Task: estimate the DFT (r2SCAN) result for tetragonal Na3CaZnFe3O8 [P-4].
Answer: energy of formation -1.90 eV/atom

Q: What does DFT (PBE) give for tetragonal Sc4NiAs [I422]?
A: The energy of formation is -0.59 eV/atom.

Q: What does DFT (r2SCAN) give for monoclinic Fe5Co7Si8 [P2/m]?
A: The energy of formation is -0.36 eV/atom.

Q: What does r2SCAN+rVV10 give for tetragonal Rb2MgHfS4 [I-42m]?
A: The energy of formation is -1.63 eV/atom.

Task: estimate the r2SCAN+U result for LiNi2O4 [Imma].
Answer: energy of formation -1.11 eV/atom

Q: What does DFT (r2SCAN) give for monoclinic Ba2Zr3O8 [C2/m]?
A: The energy of formation is -3.54 eV/atom.

Task: estimate the DFT (r2SCAN) result for cubic WB [Fm-3m].
Answer: energy of formation -0.13 eV/atom
When WB (α, tetragonal Bg α-MoB-type, I41/amd) is measured, the formation enthalpy is -0.326 eV/atom (298 K).

Task: estimate the DFT (r2SCAN) result for orthorhombic FeVO4 [Pnc2].
Answer: energy of formation -2.13 eV/atom
In the lab, FeVO4 (P-1) shows a formation enthalpy of -277.72 kcal/mol (298 K).

Q: What does r2SCAN+rVV10 give for monoclinic PdNb2S5 [C2/m]?
A: The energy of formation is -1.05 eV/atom.

Task: estimate the DFT (r2SCAN) result for monoclinic ThBC [C2/m].
Answer: energy of formation -0.57 eV/atom

Task: estimate the DFT (PBE) result for tetragonal LaNiSiH [I4_1md].
Answer: energy of formation -0.59 eV/atom

Q: What does DFT (r2SCAN) give for VFeB3 [Cmcm]?
A: The energy of formation is -0.57 eV/atom.